First-principles data

(010)-oriented orthorhombic AlPt4Sc2Ge surface [Amm2], 7.0 Å thick layer; optB88-vdW (remark: doubtful: it includes the strain energy of another functional's geometry); surface energy: 1.8 J/m2
(100)-oriented tetragonal InNi2Lu2 surface [P4/mbm], 7.2 Å thick layer; r2SCAN+SOC (remark: doubtful: it includes the strain energy of another functional's geometry); surface energy: 1.5 J/m2
(10-10)-oriented rhombohedral Al2Mo3Ti3 surface [R32], 4.1 Å thick layer; r2SCAN+SOC (remark: doubtful: it includes the strain energy of another functional's geometry); surface energy: 2.2 J/m2
(110)-oriented cubic SnHgCa2 surface [Fm-3m], 16.0 Å thick layer; DFT-r2SCAN; surface energy: 0.7 J/m2
RuNi4 [Immm], (010) surface, 5.3 Å film; DFT-PBEsol; surface energy: 2.8 J/m2
(100)-oriented orthorhombic Al2Ni surface [Immm], 6.2 Å thick layer; DFT-HSE06 (remark: doubtful: it includes the strain energy of another functional's geometry); surface energy: 1.6 J/m2
(100)-oriented orthorhombic Sc2Te3 surface [Fddd], 8.1 Å thick layer; DFT-PBEsol; surface energy: 0.7 J/m2
(001)-oriented monoclinic SbVO4 surface [P21/c], 5.2 Å thick layer; WC (remark: not the ground state; doubtful: it includes the strain energy of another functional's geometry); surface energy: 0.0 J/m2
Sc5AuAl4 [P4/mmm], (101) surface, 9.9 Å film; DFT (LDA) (remark: doubtful: it includes the strain energy of another functional's geometry); surface energy: 1.7 J/m2
AuCoS2 [R-3m], (10-10) surface, 5.7 Å film; PBEsol+SOC; surface energy: 1.0 J/m2
TiRhCu2 [I4/mmm], (100) surface, 5.3 Å film; rVV10 (remark: doubtful: it includes the strain energy of another functional's geometry); surface energy: 2.3 J/m2
(100)-oriented tetragonal RuLaGe3 surface [I4mm], 8.8 Å thick layer; DFT-r2SCAN; surface energy: 1.2 J/m2
(11-20)-oriented hexagonal SnV4C2Se surface [P-6m2], 4.6 Å thick layer; DFT-r2SCAN; surface energy: 1.8 J/m2
(010)-oriented monoclinic Ru2Ag3LiO6 surface [C2/m], 4.4 Å thick layer; PET-OMat-S (machine-learned potential); surface energy: 1.1 J/m2
(10-11)-oriented hexagonal close-packed Sn surface, 10.2 Å thick layer; DFT-r2SCAN (remark: doubtful: it includes the strain energy of another functional's geometry); surface energy: 0.3 J/m2 [measured: Sn (I41/amd): mean surface energy 0.685 J/m² (at the melting point)]
(10-10)-oriented hexagonal SnRhLu surface [P-62m], 13.0 Å thick layer; DFT-r2SCAN; surface energy: 1.5 J/m2
(010)-oriented TiAs2-type HfSb2 surface, 18.7 Å thick layer; DFT-PBEsol; surface energy: 1.0 J/m2
(001)-oriented tetragonal Ta4HfC5 surface [I4/mmm], 11.2 Å thick layer; PET-OMat-S (machine-learned potential); surface energy: 1.2 J/m2
ScRhCu2 [I4/mmm], (100) surface, 5.5 Å film; DFT (LDA); surface energy: 2.6 J/m2
(11-20)-oriented rhombohedral V2NbC2 surface [R-3m], 7.5 Å thick layer; HSE03 (remark: doubtful: it includes the strain energy of another functional's geometry); surface energy: 3.2 J/m2
(11-20)-oriented rhombohedral Zr2HfN surface [R-3m], 6.4 Å thick layer; PET-OMat-S (machine-learned potential); surface energy: 1.8 J/m2
NaCuC2 [P4/mmm], (110) surface, 7.9 Å film; DFT-r2SCAN; surface energy: 0.2 J/m2
CaZnO2 [Pnma], (001) surface, 5.3 Å film; DFT (LDA) (remark: doubtful: it includes the strain energy of another functional's geometry); surface energy: 1.0 J/m2
(101)-oriented tetragonal InAgBa4 surface [P4/mmm], 7.9 Å thick layer; DFT-PBEsol; surface energy: 0.4 J/m2